When Mg3WN3 (magnesium tungsten nitride) in Cmcm, no. 63 is calculated with DFT (r2SCAN), the heat of formation is -0.77 eV/atom.
When CaRh2O4 (calcium rhodium oxide) in Pnma, no. 62 is calculated with DFT (r2SCAN), the heat of formation is -1.66 eV/atom.
We ran r2SCAN+rVV10 on NaSrAs in P-62m and found that its heat of formation is -1.07 eV/atom.
We ran DFT (r2SCAN) on alpha-terbium(III) sulfide and found that its heat of formation is -2.41 eV/atom.
When cesium vanadium trichloride in P6_3/mmc, no. 194 is calculated with r2SCAN+U+rVV10, the heat of formation is -1.98 eV/atom.
We ran DFT (r2SCAN) on LaCrO5H in P2_1/c, no. 14 and found that its heat of formation is -2.41 eV/atom.
When double perovskite OsYBa2O6 is calculated with DFT (r2SCAN), the heat of formation is -2.78 eV/atom.
We ran DFT (r2SCAN) on SrTi2O5 (strontium titanium oxide) in C2, no. 5 and found that its heat of formation is -3.39 eV/atom.
When Ba2Cu2USe5 (barium copper uranium selenide) in C2/m, no. 12 is calculated with r2SCAN+rVV10, the heat of formation is -1.56 eV/atom.
When Hf5Al2C3 in R-3m is calculated with DFT (r2SCAN), the heat of formation is -0.85 eV/atom.
We ran r2SCAN+rVV10 on WTeSe in C2/m, no. 12 and found that its heat of formation is -0.35 eV/atom.
When NaSr3TaO6 in R-3c is calculated with DFT (r2SCAN), the heat of formation is -3.05 eV/atom.